Computed values

Sn3GeO5 (P21) was studied in r²SCAN, where its shear modulus equals 27.2 GPa, its Young's modulus equals 65.6 GPa, its Poisson ratio equals 0.21, its density equals 5.69 g/cm³, its hydrostatic bulk modulus equals 36.7 GPa and its universal anisotropy index equals 0.50.

Cs2LaNdSe4 (P2/m) was studied in r2SCAN+rVV10, where its mean Bader basin volume (Cs) equals 38.6 Å³, its mean Bader basin volume (La) equals 22.4 Å³, its mean Bader basin volume (Nd) equals 20.5 Å³ and its mean Bader basin volume (Se) equals 39.9 Å³.

Lu3U2O10 (C2/m) was studied in HSE06, where its computed band gap equals 1.61 eV.

Ca5Al5Sn (P-6m2) was studied in r²SCAN, where its electrons per atom (filled shells, Al 3p) equals 2.7, its band centre from the Fermi level (filled shells, Al 3p) equals -2.54 eV, its electrons per atom (filled shells, Sn 5s) equals 1.7, its band centre from the Fermi level (filled shells, Sn 5s) equals -6.94 eV, its electrons per atom (filled shells, Sn 5p) equals 4.1 and its band centre from the Fermi level (filled shells, Sn 5p) equals -1.46 eV.

LiZnF3 (R3c) was studied in r²SCAN, where its computed band gap equals 5.23 eV.

Li6TiI8 (R-3m) was studied in r2SCAN+U+rVV10, where its hole mass (in the ab plane) equals 12 m_e.

Within r2SCAN+rVV10, Ag2PdGeSe4 (I-4) is found to have an electrons per atom (filled shells, Ag 4d) of 9.8, a band centre from the Fermi level (filled shells, Ag 4d) of -4.02 eV, an electrons per atom (filled shells, Pd 4d) of 9.1, a band centre from the Fermi level (filled shells, Pd 4d) of -2.56 eV, an electrons per atom (filled shells, Ge 4s) of 1.4 and a band centre from the Fermi level (filled shells, Ge 4s) of -9.84 eV.

Within r2SCAN+U+rVV10, CaAgMoCl6 (P-31c) is found to have a nearest neighbours (Mo–Cl) of 2.48 Å, a nearest neighbours (Ca–Cl) of 2.71 Å and a nearest neighbours (Ag–Cl) of 2.74 Å.